We ran HISS on a (11-20)-oriented surface of PtAg2Cu4 intermetallic (R3m, no. 160) (film thickness 4.1 Å) and found that its density of states within about 0.2 eV of the Fermi level is 0.346 states/eV per atom.